DFT results

trigonal ordered InSe0.5S0.5 (space group P-3m1) was studied in HSE06@PBE, where its theoretical Eg (direct) equals 1.190 eV.

Within MACE-MPA-0 (machine-learned potential), AuGaGeTeSe3 (space group P1) is found to have a cell volume per atom of 27.5 A^3/atom.